Computed values

gas-phase ligand exchange Ru(CH3)Cp(CO)2 + GeH4 → RuHCp(CO)2 + GeH3CH3; ωB97X-D3(BJ); length of the new ruthenium–hydrogen bond in the first reaction product 1.58 Å; Mayer bond order of the new Ru-H bond in the first product 0.82; Hirshfeld charge q(Ru) in the first product 0.26 e; newly formed Ge–C bond distance in product 2 1.95 Å; second-product Mayer bond order for the newly created Ge–C bond 1.06; Hirshfeld atomic charge of Ge in the second reaction product 0.28 e